Simulation summary

Formula; Space group; Case; Theory; Remark; Result
TaNbO5; P21/m, #11; (010)-oriented surface, 3.8 Å thick layer; HSE06@PBE; -; electron affinity (EA) 3.23 eV
TiCrO4; Pmn21, #31; (100)-oriented surface, 8.7 Å thick layer; r2SCAN meta-GGA; -; electron affinity (EA) 5.82 eV
Mg3NiF8; P2/m, #10; -; DFT (PBE); -; largest local spin magnetic moment μ_spin 1.773 μ_B
TiSnO4; I-4m2, #119; (100)-oriented surface, 7.7 Å thick layer; MACE-MPA-0 (machine-learned potential); -; surface energy γ 0.62 J/m^2
AuAlS3; Cc, #9; (010)-oriented surface, 22.5 Å thick layer; DFT (PBE); doubtful: it includes the strain energy of another functional's geometry; surface energy γ 0.26 J/m^2
alpha-magnesium chloride; R-3m, #166; 2D sheet, 4 monolayers; PBE+D3(BJ); -; electron affinity (EA) 2.32 eV
MgZnO2; Pmc21, #26; (010)-oriented surface, 11.4 Å thick layer; revPBE+D3(BJ); doubtful: it includes the strain energy of another functional's geometry; surface energy γ 1.52 J/m^2
Ta2Te3S; P3m1, #156; -; PBE+D3(BJ); -; volume per atom 23.7 Å³/atom
tantalum pentoxide; C2/m, #12; (001)-oriented surface, 3.4 Å thick layer; DFT-LDA; -; ionization potential (IP) 5.53 eV
Sc2ZrAs2Se2; Pmmm, #47; neutral Se self-interstitial (Se_{i}), 28 atoms per supercell; DFT-LDA; -; electronic density of states near the Fermi level (within about 0.4 eV) 0.298 states/eV per atom
AgIn; P-6m2, #187; -; DFT (PBEsol); -; "length of lattice vector a 3.190 angstrom; c 4.511 angstrom; density 9.304 g/cm3; mean nearest-neighbour distance 2.912 angstrom; shortest interatomic distance d_min 2.912 angstrom"
Hf2TiCN2; I4/mmm, #139; -; DFT (PBE); -; electronic density of states near the Fermi level (within about 0.4 eV) 0.266 states/eV per atom
silicon; -; (001)-oriented surface, 6.8 Å layer with hydrogen surface passivation; HSE06@PBE; -; ionization potential (IP) 5.71 eV
HfGeTe4; Cmc21, #36; (110)-oriented surface, 11.5 Å thick layer; DFT (PBE); -; electron affinity (EA) 4.24 eV
Ga2TeS; -; 2D sheet; r2SCAN meta-GGA; -; "length of lattice vector a 3.871 angstrom; b-axis lattice constant 6.626 angstrom; mean nearest-neighbour distance 2.427 angstrom; height difference Δz between the highest and lowest atoms 5.119 angstrom; mean interatomic distance between tellurium and its 3 nearest neighbouring atoms 2.642 angstrom"
palladium ditelluride; -; (10-10) slab, ~11 Å thick, outermost Te replaced by S; r2SCAN meta-GGA; -; electronic density of states near the Fermi level (within about 0.2 eV) 0.420 states/eV per atom
HfSn; -; (11-20) slab, ~8 Å thick, outermost Hf replaced by Be; DFT (PBE); -; electronic density of states near the Fermi level (within about 0.2 eV) 0.715 states/eV per atom
hcp osmium; -; Ag on a lattice site (Ag_{Os}), 6.25% Ag doping, +1.5% biaxial strain in the (0001) plane; r2SCAN meta-GGA; -; electronic density of states near the Fermi level (within about 0.4 eV) 0.706 states/eV per atom
B2CSe; R3m, #160; 2D sheet, 1-layer; rev-vdW-DF2; doubtful; ionization potential (IP) 4.46 eV
Fe3Ni; Cmmm, #65; -; DFT (PBEsol); -; volume per atom 11.0 Å³/atom
ScTaGa2As2; F222, #22; (110)-oriented surface, 6.6 Å thick layer; PBE+rVV10L; -; work function 4.21 eV
Y3InN4; Pmmm; -; revPBE; -; ΔH_f -1.30 eV per atom
Ga2ScAlO6; P1, #1; -; WC; -; theoretical bandgap energy 2.98 eV
CaNi4PbSi2; P-6m2; Pt substituting for Ni (7-fold site), 1 in 16; LAK; doubtful: it includes the strain energy of another functional's geometry; substitution energy -0.89 eV